With RPBE on rescaled r²SCAN geometries, we obtain for the V_Mo–C complex in MoN (Pnma) (remark: not checked against measurements) a common logarithm of the vacancy content per matrix atom that puts half of the C in C–vacancy complexes at 100 °C of -7.7, a common logarithm of the vacancy content per matrix atom that puts half of the C in C–vacancy complexes at 400 °C of -4.2 and a common logarithm of the vacancy content per matrix atom that puts half of the C in C–vacancy complexes at 800 °C of -2.5.
With r²SCAN, we obtain for C trapped at a vacancy of N in TiAlN2 (I41/amd) (remark: not checked against measurements) a common logarithm of the vacancy content per matrix atom that puts half of the C in C–vacancy complexes at 100 °C of -91.7, a common logarithm of the vacancy content per matrix atom that puts half of the C in C–vacancy complexes at 400 °C of -50.8 and a common logarithm of the vacancy content per matrix atom that puts half of the C in C–vacancy complexes at 800 °C of -31.8.